## I4/mmm Pt$_2$Si (101)/Pnma Mg$_2$SiO$_4$ (100) stack
r2SCAN+rVV10 results
shortest nearest-neighbor distance across the interface: 2.27 Å
dipole-induced potential shift at the interface: 1.23 eV

## Ge/Si0.46875Ge0.40625Sn0.125 on Si0.25Ge0.75(001)
HSE06+SOC results
CBO (Si$_{0.46875}$Ge$_{0.40625}$Sn$_{0.125}$ relative to Ge): -0.141 eV
VBO (Ge relative to Si$_{0.46875}$Ge$_{0.40625}$Sn$_{0.125}$): 0.193 eV
calculated band gap of Ge: 0.704 eV
calculated band gap of Si$_{0.46875}$Ge$_{0.40625}$Sn$_{0.125}$: 0.756 eV

## N_Si at the C49-TiSi$_2$(131)/Si(111) interface, 1.3×10¹⁴ per cm²
DFT-r2SCAN results
remark: another sort of site lies lower; a nearly equal site gives another shift; an idealized interface; this method failed its lab check
ΔΦ$_{Bn}$ (doped − undoped): 0.04 eV

## Pnma Cr3C(010) on P-3m1 Sb2Te(0001)
r2SCAN+rVV10 results
work of separation (WoS): 2.78 J/m²
shortest nearest-neighbor distance across the interface: 2.59 Å
ΔΦ (Cr$_3$C relative to Sb$_2$Te): 0.13 eV

## film of Pb (001) on fluorite-type NiSi$_2$ (111)
r2SCAN+rVV10 results
interfacial cleavage energy: 1.22 J/m²
work of adhesion W$_{ad}$ (at most 2γ_metal): 0.93 J/m²
Young's contact angle: 0 deg
interfacial spacing d: 2.35 Å

## I4/mmm Sm2O2Te(103) on P4mm BaTiO3(210)
r2SCAN+rVV10 results
work of separation (WoS): 1.82 J/m²
shortest nearest-neighbor distance across the interface: 1.96 Å
dipole-induced potential shift at the interface: 0.36 eV

## HfSi$_2$/Si (110) interface, with C segregated at the interface
DFT-r2SCAN results
γ$_{int}$: 1.43 J/m²

## crystalline Ir$_3$Zr on top of amorphous ZrO$_2$, with 7 interfacial O atoms per nm²
r2SCAN with HSE06 band edges results
remark: a learned potential made the glass; doubtful
Schottky barrier to the valence band: 3.066 eV

## Pm$\bar{3}$m VRh$_3$ (111)/I$\bar{4}$2d CuPN$_2$ (100) stack
r2SCAN+rVV10 results
remark: this method failed a lab check: work of separation
work of separation (WoS): 3.24 J/m²

## Fm$\bar{3}$m HfO$_2$ (111)/1L-WS$_2$ stack
r2SCAN+rVV10 results
remark: an idealized interface; this method failed its lab check
high-frequency (clamped-ion) inverse interface capacitance: 11.8 m²/F
frozen-ion interfacial contribution to the equivalent oxide thickness: 4.1 Å

## Sn in place of Si at the interface of NiSi2(111) on Si(111), type A, 1.95×10¹⁴ per cm²
DFT-HSE06 results
remark: an idealized interface; the same calculation in r2SCAN failed its lab check
electron Schottky barrier height: 0.61 eV
p-type Schottky barrier height: 0.54 eV

## F$\bar{4}$3m CdSe (110)/P2/c InNbO$_4$ (110) stack
r2SCAN+rVV10 results
work of separation (WoS): 0.53 J/m²
shortest nearest-neighbor distance across the interface: 2.23 Å
dipole-induced potential shift at the interface: 0.00 eV